SnSe₂, ultrathin sheet, +0.5% biaxial strain in its plane by RPBE => electron affinity 4.92 eV
Sb₂SeTe₂, ultrathin sheet, +1% uniaxial strain along a shortest lattice vector, other dimensions held by DFT-PBEsol (remark: doubtful) => electron affinity 4.76 eV
Sn2S3Se, sheet by DFT-PBEsol (remark: doubtful) => electron affinity 5.19 eV
Sb₂S₃, ultrathin sheet, +2.4% biaxial strain in its plane by DFT-PBE => electron affinity 4.65 eV
GeSc₂Se₂Te₂, ultrathin sheet by PW91 (remark: doubtful) => electron affinity 4.98 eV
ZrSSe, ultrathin sheet by DFT-PBE => electron affinity 5.11 eV
Sn2GeZnO4, sheet by DFT-r2SCAN (remark: doubtful) => electron affinity 2.29 eV
HfSSe, sheet, +1.6% biaxial strain in its plane by HSE06@PBE (remark: doubtful) => electron affinity 4.56 eV
In₃Al₂GaSe₄Te₂, ultrathin sheet, +3% uniaxial strain along a shortest lattice vector, other dimensions held by PBE+D4 => electron affinity 4.21 eV
GaSbTe3, sheet by PBE+rVV10L => electron affinity 4.69 eV
ZrS₂, ultrathin sheet, on the lattice of ZrSe2 by DFT-r2SCAN => electron affinity 5.08 eV
W2Mo2S5Se3, sheet by rSCAN (remark: doubtful) => electron affinity 4.02 eV
GeSSe, sheet by HSEsol (remark: doubtful) => electron affinity 5.87 eV
In₂GaAl₃S₉, ultrathin sheet, on the lattice of In2GaSb3S9 by PW91 (remark: doubtful) => electron affinity 4.76 eV
InTe, ultrathin sheet, on the lattice of InSe by HSE06@PBE => electron affinity 3.21 eV
MoO2Br2, sheet, +1% biaxial strain in its plane by rSCAN => electron affinity 5.67 eV
Al₄TeSeS₂, ultrathin sheet by BLYP (remark: doubtful) => electron affinity 3.56 eV
Sb, ultrathin sheet by DFT-r2SCAN => electron affinity 3.56 eV
BiSb3Se2Te4, sheet, +1% uniaxial strain along a shortest lattice vector by HSE06@PBE => electron affinity 4.21 eV
Sb₂Te₃, ultrathin sheet by LAK => electron affinity 3.81 eV
Sn₃MgO₄, ultrathin sheet by DFT-PBEsol (remark: doubtful) => electron affinity 2.15 eV
InGaSSe, ultrathin sheet, -0.5% biaxial strain in its plane by MS2 (remark: doubtful) => electron affinity 4.16 eV
Bi2Te2Se, sheet by r2SCAN+D3(BJ) => electron affinity 4.44 eV
SrPbPBr, sheet by DFT-PBEsol (remark: doubtful) => electron affinity 4.77 eV